Formula & Symmetry & System & Functional & Remark & N(E) within ~0.4 eV of EF [states/eV per atom] \\
\hline
RuCuAl₄ & I422, No. 97 & - & DFT (PBEsol) & - & 0.488 \\
Cu₃AsSe₄ & I4̄2m, No. 121 & substitutional tungsten impurity at the arsenic site, 1/4 substitution & DFT (PBEsol) & - & 0.412 \\
CSi3 & P-4m2 & neutral C interstitial, 32-atom cell & PBE+D3 & - & 0.139 \\
TaNbCN & R3m, No. 160 & substitutional tungsten impurity at the niobium site, 1/7 substitution & r2SCAN meta-GGA & - & 0.270 \\
Ba₃Pd₆P₃Sb₂As & Cm, No. 8 & - & LAK & - & 0.334 \\
YCI & C2/m, No. 12 & neutral yttrium vacancy, supercell of 24 atoms & PBE+D3(BJ) & - & 0.216 \\
Pt₃Al₇ & Im3̄m, No. 229 & - & LDA+SOC & doubtful: the k-mesh, or the interpolation on it, may be too coarse & 0.265 \\
TiTaSi₄ & C2, No. 5 & substitutional zirconium impurity at the titanium site, 1/5 substitution & r2SCAN meta-GGA & - & 0.390 \\
AuIn4 & Ccce & - & WC & - & 0.411 \\
Zr₂N & P4₂/mnm, No. 136 & substitutional tin impurity at the zirconium site, 1/16 substitution & r2SCAN+rVV10 & - & 0.468 \\
CuGaAl & F4̄3m, No. 216 & neutral gallium vacancy, supercell of 24 atoms & PBE+D3 & - & 0.306 \\
TaMoN₂ & P3m1, No. 156 & substitutional carbon impurity at the nitrogen site (site 2 of 4), 1/16 substitution & r2SCAN+rVV10 & - & 0.277 \\